{"compound": "Ga2P4SiZn", "space_group": "I-42m", "method": "r²SCAN", "bulk modulus B_0 [GPa]": 91}
{"compound": "K3NaGe4O6", "space_group": "R3", "method": "r²SCAN", "bulk modulus B_0 [GPa]": 34}
{"compound": "AsS4Sc4", "space_group": "I4/m", "method": "r²SCAN", "bulk modulus B_0 [GPa]": 79}
{"compound": "scandium indium gallium nitride (ScIn2GaN4)", "space_group": "Pmn21", "method": "r²SCAN", "bulk modulus B_0 [GPa]": 154}
{"compound": "Sr10Ca2Ga4Al10O32Te", "space_group": "I-4", "method": "r²SCAN", "bulk modulus B_0 [GPa]": 94}
{"compound": "radium nickel carbide (RaNiC2)", "space_group": "P4/nmm", "method": "r²SCAN+rVV10", "bulk modulus B_0 [GPa]": 61}
{"compound": "Hg6GeS8", "space_group": "P-42m", "method": "r²SCAN+rVV10", "bulk modulus B_0 [GPa]": 49}
{"compound": "manganese scandium tantalum oxide (Mn2ScTaO6)", "space_group": "R3", "method": "r²SCAN+U", "bulk modulus B_0 [GPa]": 161}
{"compound": "AsHf16IrO48Ti6", "space_group": "Cmmm", "method": "r²SCAN", "bulk modulus B_0 [GPa]": 228}
{"compound": "Cu2GeS3", "space_group": "Imm2", "method": "r²SCAN", "bulk modulus B_0 [GPa]": 82}
{"compound": "VMoC2", "space_group": "P63/mmc", "method": "r²SCAN", "bulk modulus B_0 [GPa]": 321}
{"compound": "K12OTe11Zn6", "space_group": "Cm", "method": "r²SCAN+rVV10", "bulk modulus B_0 [GPa]": 21}